First-principles data

Formula & Space group & Functional & Result \\
\hline
UTeCl9 & #2 & r2SCAN+rVV10 & chlorine 3p occupation number per atom 5.2; centre of gravity of the occupied Cl 3p states with respect to the top of the valence band -2.39 eV \\
ordered Ba0.25Ca0.75Mg & #123 & DFT (r2SCAN) & compression modulus 23 GPa \\
Pd12Y3Ca & #123 & DFT (r2SCAN) & plasma frequency 4.13 eV; r.m.s. Fermi speed 4.72 ×10⁵ m/s; electrical resistivity times electron MFP 16.5 ×10⁻¹⁶ Ω m²; min. plasma freq. 3.91 eV; Drude plasma energy (maximum over directions) 4.23 eV; ρλ product along the best axis 15.0 ×10⁻¹⁶ Ω m² \\
AuS & #12 & r2SCAN+rVV10 & elastic stiffness constant C11 35.1 GPa; elastic stiffness constant C12 17.8 GPa; elastic stiffness constant C13 28.3 GPa; elastic stiffness constant C22 124 GPa; elastic stiffness constant C23 28.8 GPa; elastic stiffness constant C33 51.7 GPa \\